1. reaction of IrH2F4 with H2 to form IrH3F3 and HF in the gas phase: ωB97X-D3(BJ) (remark: a species has a lower, rearranged form) Ir-F distance (reacting bond in the first reactant) 1.89 Å, Ir-F Mayer bond order (reacting bond in the first reactant) 0.82, Hirshfeld charge on the Ir in the first reactant 0.66 e